DFT results

monoclinic ZrO2 [P21/c], As on O's site, on the O site with 3 Zr neighbours at a mean 2.09 Å, net spin 1 μB at charge +6 and 0 μB at charge +5, in a metastable form at charge +5 by DD-r²SCAN (remark: it has rearranged away from the named sites; one charge is never the lowest (negative U); an unsure charge correction; such values missed their lab check) -> emission width at 0 K (electron capture at charge +6) 0.58 eV
beta-Ga₂O₃ [C2/m], lithium replacing gallium complexed with nitrogen replacing oxygen, charge +1, spin 1, on the Ga site with 4 O at a mean 1.84 Å and the O site with 3 Ga at a mean 1.91 Å, about C1 symmetry, nucleus: Ga with 4 O at 1.83 to 1.85 Å, 3.99 Å from the atom with the most spin by PBEsol on HSE06 geometries (remark: the isotropic part lacks core polarization) -> isotropic ⁶⁹Ga hyperfine coupling a 8.90 MHz, axial ⁶⁹Ga hyperfine coupling b (A∥ = a + 2b) 0.91 MHz
Ga-Zn-O in the amorphous phase (Ga:Zn at. ratio 2:1), Ga atom (bonded to 5 O; to 4 O without the defect; 2.52 Å from the defect) at interstitial H (charge -1; as a hydroxyl; nearest metals Ga at 2.3 Å, Zn at 2.4 Å, Ga at 2.5 Å, Ga at 2.5 Å and Zn at 2.7 Å) by HSE06 on r²SCAN geometries (remark: such values missed their lab check; a learned potential made the glass; metals trap two of the electrons; includes a lasting rearrangement of the glass) -> quadrupole coupling C_Q of ⁷¹Ga -16.5 MHz
zinc-blende AlAs [F-43m], C on As's site next to a vacancy of As, charge +2 by r2SCAN (remark: such values missed their lab check; one k-point can split like atoms by about 0.3 eV) -> initial-state As 3d binding-energy shift from the perfect crystal (one atom 3.4 Å from the defect's centre) 0.73 eV, initial-state As 3d binding-energy shift from the perfect crystal (mean over 2 atoms 4.4 Å from the defect's centre) 0.37 eV, initial-state As 3d binding-energy shift from the perfect crystal (mean over 4 atoms 5.2 Å from the defect's centre) 0.29 eV, initial-state As 3d binding-energy shift from the perfect crystal (mean over 3 atoms 5.4 Å from the defect's centre) 0.79 eV, initial-state As 3d binding-energy shift from the perfect crystal (one atom 5.9 Å from the defect's centre) 0.25 eV, initial-state As 3d binding-energy shift from the perfect crystal (one atom 6.1 Å from the defect's centre) 0.80 eV
amorphous In-Zn oxide (In:Zn = 5:1), In atom (bonded to 5 O; 3.22 Å from the defect) at an O vacancy holding one H (charge +1; as H on metal; the missing O was bonded to 2 In and 1 Zn; nearest metals Zn at 1.9 Å, In at 2.2 Å, In at 2.5 Å, Zn at 3.2 Å and In at 3.2 Å) by r2SCAN (remark: such values missed their lab check, which had only other elements; a learned potential made the glass) -> quadrupole coupling C_Q of ¹¹⁵In 292 MHz, field-gradient asymmetry η 0.69
amorphous In-Ga-Zn-O (In:Ga:Zn = 1:3:2), O atom (bonded to 2 Ga and 1 Zn; 3.98 Å from the defect) at an O vacancy holding two H (charge +2; as one H on metal and a hydroxyl; the missing O was bonded to 1 Ga and 3 Zn; nearest metals Zn at 1.8 Å, Zn at 1.9 Å, Ga at 2.2 Å, Zn at 2.9 Å and Ga at 3.3 Å) by HSE06 on r²SCAN geometries (remark: such values missed their lab check; a learned potential made the glass) -> quadrupole coupling C_Q of ¹⁷O 5.71 MHz
alpha-Al₂O₃, sodium replacing aluminum, charge 0, spin 1, about C1 symmetry, nucleus: O with 4 Al at 1.84 to 2.05 Å, 2.77 Å from the atom with the most spin by HSE06 -> net p spin on the atom (in its PAW sphere) 0.019 electrons
decomposition of adsorbed Ta(NH₂)F₅ to adsorbed Ta(NH₂)F₄ and adsorbed F on the nitrogen-terminated (101̄1) face of ε-TaN by harmonic transition-state theory on r²SCAN+rVV10//rev-vdW-DF2 (remark: the same calculation in rev-vdW-DF2 missed its lab check on barriers; a bond is so stretched that an adsorbate may be little more than its pieces) -> log10 of the forward rate constant in s⁻¹ (200 °C) 11.7, log10 of the forward rate constant in s⁻¹ (300 °C) 11.9, log10 of the forward rate constant in s⁻¹ (400 °C) 12.1
MoCl₅(ads) on Mo₃Si(110) with Si termination and a precoverage of 8.9 Si/nm², 1.35 nm² of surface per periodic cell by rev-vdW-DF2 (remark: it may split as it lands) -> shortest bond from adsorbate Mo to surface Si 2.51 Å, shortest bond from adsorbate Cl to surface Si 2.19 Å, longest Mo-Cl bond length within the adsorbate 2.72 Å
reaction of [Rh(NH₃)₄(H₂O)₂]³⁺ with NH₃ in water to yield [Rh(NH₃)₅(H₂O)]³⁺ and H₂O by LC-ωPBE-D3(BJ)/SMD//B3LYP-D4 with no outer waters (remark: the same calculation in ωB97M-V/SMD missed its lab check; the method's mean absolute error on like measurements is 10.4 log units) -> log10 of the binding constant at 25 °C 11.3
amorphous In-Ga-Zn-O (In:Ga:Zn = 2:3:1), O atom (bonded to 3 Ga at 1.87 to 1.91 Å), pristine, quenched model 5 by r2SCAN (remark: such values missed their lab check; a learned potential made the glass) -> quadrupole coupling C_Q of ¹⁷O 5.80 MHz, field-gradient asymmetry η 0.10
bare anatase TiO2(101), surface Ti atom (bonded to 5 O, and to Cl of the adsorbate; 0.6 Å below the adsorbate-free surface's top heavy atom) beside reacted SiHCl3 (split into Cl2HSi (on O and Ti) and Cl (on Ti)), coverage 0.86 per nm² by PBEsol ΔSCF on r²SCAN+rVV10 geometries (remark: its lab check passed, but had no case like this; other products may be lower; less sure for a transition metal in a compound) -> core-level Ti 2p3/2 binding-energy shift (relative to the substrate's own line) 0.16 eV